Simulation summary

formula & space group & case & method & remark & result \\
\hline
WPd$_6$Zn & No. 123 & neutral W antisite on the Zn site (W$_\text{Zn}$), 32 atoms/cell & HSE06 & - & density of electronic states g(E) within roughly 0.4 eV on either side of the Fermi level 0.555 states/eV per atom \\
Rh2O3(II)-type Fe2O3 & Pbcn & Co substituting for Fe, 1 in 16 & PBEsol & doubtful: the cell isn't fully relaxed & energy of substitution 0.41 eV \\
PuAl3 & Pm-3m & neutral Al vacancy, 32-atom cell, Pu-rich & r²SCAN & doubtful: it includes the strain energy of another functional's geometry & E$_{form}$ 0.99 eV \\
Nb$_3$Al$_2$C & No. 213 & Zn on the Al site (Zn$_\text{Al}$), doped with 12.5% zinc & r²SCAN & - & calculated HOMO-LUMO gap 0.000 eV \\
NpAsTe (100) surface & No. 129 & d$_{slab}$ = 4.1 Å & r²SCAN & - & vacuum work function 5.33 eV \\
Fe5Al4Si & P4/mmm & neutral Si-on-Al antisite (8-fold site), 40-atom cell, from the pure elements & PBEsol & doubtful & E$_{form}$ -0.89 eV \\
chalcopyrite-type CuPN$_2$ & - & W on the Cu site (W$_\text{Cu}$), substituted fraction x = 1/8 & AM05 & - & calculated HOMO-LUMO gap 0.000 eV \\
TaNb$_2$WP$_4$ & No. 25 & neutral P monovacancy (V$_\text{P}$) (next to 2 Nb and 4 W), 32 atoms/cell & r²SCAN & - & mean outward displacement of first-shell atoms from the defect site 0.035 Å; largest displacement of a host atom 0.093 Å \\
ordered CsPbI$_{0.75}$Cl$_{2.25}$ & No. 6 & - & r²SCAN & - & volume per atom 37.4 Å3/atom \\
ordered Mg$_{0.4}$Cd$_{0.6}$S$_{0.2}$Te$_{0.8}$ & No. 8 & - & WC & doubtful & harmonic average of the effective mass of holes over crystal directions 0.261 m0 \\
In$_2$NAs (110) surface & No. 26 & d$_{slab}$ = 6.7 Å & r2SCAN+SOC & doubtful: it includes the strain energy of another functional's geometry & surface formation energy 0.57 J m-2 \\
ordered MgGa$_{0.5}$AlIn$_{0.5}$O$_4$ & No. 8 & - & MACE-MPA-0 (machine-learned potential) & - & bulk modulus B$_0$ 161 GPa \\